Computed values

According to DFT (r2SCAN), SrAg2Au (R3m) has a resistivity from phonons at 300 K (in the basal plane) of 11.08 μΩ cm, a resistivity from phonons at 300 K (along c) of 35.50 μΩ cm, an electron-phonon coupling constant λ of 0.332 and an electrons' mean free path at 300 K of 12.87 nm.
At the DFT (r2SCAN) level, tetragonal MoNi2Ga (P4/mmm, #123) shows a resistivity from phonons at 300 K (in the basal plane) of 18.14 μΩ cm, a resistivity from phonons at 300 K (along c) of 21.39 μΩ cm, an electron-phonon coupling constant λ of 0.540 and an electrons' mean free path at 300 K of 5.035 nm.
At the DFT (r2SCAN) level, trigonal HfZrO (P3m1, #156) shows a resistivity from phonons at 300 K (in the basal plane) of 33.95 μΩ cm, a resistivity from phonons at 300 K (along c) of 14.51 μΩ cm, an electron-phonon coupling constant λ of 0.348 and an electrons' mean free path at 300 K of 7.943 nm.
According to DFT (r2SCAN), tetragonal MoGaSb (I4mm, #107) (on the lattice of MoAlSb) (remark: doubtful) has a resistivity from phonons at 300 K (in the basal plane) of 43.91 μΩ cm, a resistivity from phonons at 300 K (along c) of 38.81 μΩ cm, an electron-phonon coupling constant λ of 0.094 and an electrons' mean free path at 300 K of 21.49 nm.